{"compound": "tetragonal Cu1 Ga1 Pt2", "space_group": "I4/mmm, tetragonal", "system": "(100) facet, 9.9 Å film", "method": "r²SCAN", "surface energy σ [J m⁻²]": 1.79}
{"compound": "tetragonal Pt4 Rh4 V1", "space_group": "I4/mmm, tetragonal", "system": "(110) facet, 11.5 Å film", "method": "HSE06", "remark": "doubtful: it includes the strain energy of another functional's geometry", "surface energy σ [J m⁻²]": 2.11}
{"compound": "LaIrZn", "space_group": "Pnma", "system": "(001) surface, 12.3 Å film", "method": "PET-OMAD-S (machine-learned potential)", "surface energy σ [J m⁻²]": 1.29}
{"compound": "Ba3Ge4", "space_group": "Immm", "system": "(010) surface, 7.5 Å film", "method": "optB88-vdW", "remark": "doubtful: it includes the strain energy of another functional's geometry", "surface energy σ [J m⁻²]": 0.86}
{"compound": "orthorhombic C1 Mo1 N2 Nb3", "space_group": "Immm, orthorhombic", "system": "(100) facet, 10.9 Å film", "method": "r²SCAN", "surface energy σ [J m⁻²]": 1.70}
{"compound": "monoclinic Au1 La8 Zn2", "space_group": "C2/m, monoclinic", "system": "(010) facet, 7.8 Å film", "method": "PET-OMAD-S (machine-learned potential)", "surface energy σ [J m⁻²]": 0.64}
{"compound": "MoP2", "space_group": "Cmc21", "system": "(100) surface, 7.8 Å film", "method": "HISS", "remark": "doubtful: it includes the strain energy of another functional's geometry", "surface energy σ [J m⁻²]": 2.78}
{"compound": "AuAg", "space_group": "P-6m2", "system": "(11-20) surface, 8.6 Å film", "method": "r2SCAN+rVV10", "remark": "doubtful: it includes the strain energy of another functional's geometry", "surface energy σ [J m⁻²]": 1.35}
{"compound": "tetragonal Al2 Ge1 Mg1 N4", "space_group": "I-42m, tetragonal", "system": "(100) facet, 9.0 Å film", "method": "PET-OMat-S (machine-learned potential)", "surface energy σ [J m⁻²]": 3.33}
{"compound": "tetragonal Ru1 V8", "space_group": "I4/mmm, tetragonal", "system": "(101) facet, 11.2 Å film", "method": "HISS", "remark": "doubtful: it includes the strain energy of another functional's geometry", "surface energy σ [J m⁻²]": 2.96}
{"compound": "Pb3Sn2S2Te3", "space_group": "Cm", "system": "(010) surface, 6.5 Å film", "method": "LDA", "remark": "doubtful: it includes the strain energy of another functional's geometry", "surface energy σ [J m⁻²]": 0.50}
{"compound": "TaPd3", "space_group": "Pmmn", "system": "(001) surface, 14.5 Å film", "method": "GGA-PBEsol", "surface energy σ [J m⁻²]": 1.99}